First-principles data

the aqueous cleavage of the Si-N bond of Si(OSiH3)3-NHSiH3 (a cluster model of silicon oxynitride) by two HF (3 further explicit waters, etchant at 1 mol/L, its parts already together, associative path) was studied in ωB97M-V/C-PCM//B3LYP-D4 (remark: this method missed its lab check; the change with temperature is unreliable; ωB97M-V's Si-N barriers are far below those from measured etch rates), where its common logarithm of the transition-state theory (TST) rate per bond per second with 1 molar pre-associated etchant at 80 °C equals 3.4. Within r²SCAN-D4/SMD//B3LYP-D4, the aqueous cleavage of the Ti-N bond of TiF3-NHTi(OH)3 (a cluster model of the oxidised surface of a nitride of Ti) by H3PO4 (3 further explicit waters, etchant at 1 mol/L, a path on which the metal first binds the new group) (remark: this method missed its lab check; the change with temperature is unreliable; rough, as its top isn't a saddle; the metal has fewer neighbors than in many solids, so may react far more easily than its film; the metal may hold too few waters; ωB97M-V's barriers on metals are below measured ones; forms with a further bridge, which can be much lower, were left out) is found to have a log10 of the pseudo-first-order Eyring rate constant per bond in s⁻¹ at 80 °C and 1 mol/L etchant of 8.5 and a log10 of the pseudo-first-order Eyring rate constant per bond in s⁻¹ at 160 °C and 1 mol/L etchant of 9.7.